Relaxed structures from a DFT study of Al(Me-amd)(CH3) adsorbed on Al-terminated NiAl(100)

They can include metastable forms and reference structures, such as a clean host or a free molecule. Learned potentials proposed many of the starting structures, and made any amorphous part.

A slab (Al49C5H12N2Ni36), relaxed in rev-vdW-DF2 with the first 48 atoms held:
104
Lattice="10.3862 0 0 -3.9947 9.5872 0 0 0 27.5" pbc="T T F"
Al 1.997 0.4 6
Al 5.992 1.198 6
Al -0.399 1.997 6
Al 3.595 2.796 6
Al 7.59 3.595 6
Al 1.198 4.394 6
Al 5.193 5.193 6
Al -1.198 5.992 6
Al 2.796 6.791 6
Al 6.791 7.59 6
Al 0.399 8.389 6
Al 4.394 9.188 6
Ni 0 0 7.44
Ni 3.995 0.799 7.44
Ni 7.989 1.598 7.44
Ni 1.598 2.397 7.44
Ni 5.593 3.196 7.44
Ni -0.799 3.995 7.44
Ni 3.196 4.794 7.44
Ni 7.19 5.593 7.44
Ni 0.799 6.392 7.44
Ni 4.794 7.19 7.44
Ni -1.598 7.989 7.44
Ni 2.397 8.788 7.44
Al 1.997 0.4 8.881
Al 5.992 1.198 8.881
Al -0.399 1.997 8.881
Al 3.595 2.796 8.881
Al 7.59 3.595 8.881
Al 1.198 4.394 8.881
Al 5.193 5.193 8.881
Al -1.198 5.992 8.881
Al 2.796 6.791 8.881
Al 6.791 7.59 8.881
Al 0.399 8.389 8.881
Al 4.394 9.188 8.881
Ni 0 0 10.321
Ni 3.995 0.799 10.321
Ni 7.989 1.598 10.321
Ni 1.598 2.397 10.321
Ni 5.593 3.196 10.321
Ni -0.799 3.995 10.321
Ni 3.196 4.794 10.321
Ni 7.19 5.593 10.321
Ni 0.799 6.392 10.321
Ni 4.794 7.19 10.321
Ni -1.598 7.989 10.321
Ni 2.397 8.788 10.321
Al 6.007 1.204 11.737
Al 1.992 0.372 11.799
Al -0.387 1.982 11.766
Al 3.572 2.786 11.765
Al 7.577 3.605 11.769
Al 1.201 4.386 11.765
Al 5.188 5.212 11.766
Al -1.207 6.007 11.772
Al 2.788 6.782 11.757
Al 6.804 7.623 11.804
Al 0.388 8.362 11.764
Al 4.426 9.204 11.762
Ni 2.426 8.807 13.144
Ni 4.046 0.757 13.162
Ni 8.02 1.614 13.226
Ni 5.552 3.193 13.166
Ni -0.812 3.988 13.162
Ni 4.77 7.23 13.199
Ni 1.563 2.382 13.281
Ni 3.182 4.787 13.25
Ni 7.2 5.628 13.255
Ni 0.772 6.351 13.258
Ni 0 0.081 13.382
Ni -1.562 7.913 13.396
Al 2.079 0.401 14.615
Al 6.001 1.189 14.583
Al 3.626 2.748 14.597
Al 7.433 3.576 14.61
Al 1.249 4.392 14.633
Al 5.162 5.214 14.596
Al 2.793 6.826 14.584
Al 6.747 7.598 14.639
Al 0.483 8.387 14.594
Al 4.357 9.207 14.625
Al -0.439 2.122 14.725
Al -1.179 5.857 14.722
C 0.441 4.238 16.503
N -0.277 2.857 16.564
N -0.744 5.246 16.564
Al 8.391 3.762 16.937
H 1.248 1.568 17.367
H 0.186 7.015 17.362
H 9.957 0.99 17.517
H -1.584 6.923 17.511
C 0.209 1.887 17.569
H 2.24 3.692 17.561
C 1.429 4.431 17.641
H 1.901 5.422 17.561
C -0.657 6.33 17.565
H 0.155 2.279 18.595
H 0.986 4.344 18.649
H -0.561 5.949 18.593
C 7.75 3.645 18.797
H 7.263 2.675 18.986
H 6.997 4.423 19.002
H 8.557 3.761 19.54

A slab (Al49C5H12N2Ni36), relaxed in rev-vdW-DF2 with the first 48 atoms held:
104
Lattice="10.3862 0 0 -3.9947 9.5872 0 0 0 27.5" pbc="T T F"
Al 1.997 0.4 6
Al 5.992 1.198 6
Al -0.399 1.997 6
Al 3.595 2.796 6
Al 7.59 3.595 6
Al 1.198 4.394 6
Al 5.193 5.193 6
Al -1.198 5.992 6
Al 2.796 6.791 6
Al 6.791 7.59 6
Al 0.399 8.389 6
Al 4.394 9.188 6
Ni 0 0 7.44
Ni 3.995 0.799 7.44
Ni 7.989 1.598 7.44
Ni 1.598 2.397 7.44
Ni 5.593 3.196 7.44
Ni -0.799 3.995 7.44
Ni 3.196 4.794 7.44
Ni 7.19 5.593 7.44
Ni 0.799 6.392 7.44
Ni 4.794 7.19 7.44
Ni -1.598 7.989 7.44
Ni 2.397 8.788 7.44
Al 1.997 0.4 8.881
Al 5.992 1.198 8.881
Al -0.399 1.997 8.881
Al 3.595 2.796 8.881
Al 7.59 3.595 8.881
Al 1.198 4.394 8.881
Al 5.193 5.193 8.881
Al -1.198 5.992 8.881
Al 2.796 6.791 8.881
Al 6.791 7.59 8.881
Al 0.399 8.389 8.881
Al 4.394 9.188 8.881
Ni 0 0 10.321
Ni 3.995 0.799 10.321
Ni 7.989 1.598 10.321
Ni 1.598 2.397 10.321
Ni 5.593 3.196 10.321
Ni -0.799 3.995 10.321
Ni 3.196 4.794 10.321
Ni 7.19 5.593 10.321
Ni 0.799 6.392 10.321
Ni 4.794 7.19 10.321
Ni -1.598 7.989 10.321
Ni 2.397 8.788 10.321
Al 6.028 1.233 11.718
Al 7.589 3.581 11.736
Al -1.199 5.986 11.733
Al 0.381 8.364 11.738
Al 1.981 0.396 11.769
Al -0.361 1.981 11.784
Al 3.587 2.847 11.789
Al 1.226 4.389 11.794
Al 5.152 5.203 11.786
Al 2.784 6.766 11.805
Al 6.765 7.593 11.768
Al 4.414 9.182 11.799
Ni 4.048 0.814 13.038
Ni 7.183 5.564 13.125
Ni 2.352 8.832 13.105
Ni 8.054 1.596 13.245
Ni -0.795 3.994 13.156
Ni 0.754 6.388 13.239
Ni -1.609 7.955 13.212
Ni 1.676 2.376 13.333
Ni 5.588 3.215 13.262
Ni 4.713 7.203 13.286
Ni 6.401 9.553 13.347
Ni 3.163 4.821 13.46
Al 6.057 1.207 14.53
Al 7.62 3.624 14.533
Al 2.062 0.344 14.608
Al -0.369 2.021 14.63
Al 5.23 5.209 14.637
Al -1.24 5.971 14.582
Al 6.782 7.508 14.595
Al 0.37 8.464 14.626
Al 3.675 2.676 14.716
Al 1.129 4.384 14.653
Al 2.668 6.912 14.742
Al 4.396 9.192 14.763
N 3.37 0.017 16.055
N 5.573 1.051 16.425
C 4.058 1.322 16.38
Al 2.536 8.841 16.672
H -1.393 7.827 16.902
H 6.04 3.047 17.067
H 7.377 1.873 17.175
C -1.004 8.798 17.245
C 6.29 1.998 17.313
H 2.42 2.011 17.59
C 3.515 1.921 17.675
H 3.902 2.935 17.837
H -1.793 9.284 17.84
H -0.135 8.604 17.894
H 6.056 1.819 18.374
H 3.738 1.323 18.577
C 2.727 8.468 18.61
H 3.111 7.447 18.758
H 3.448 9.163 19.071
H 1.782 8.554 19.17
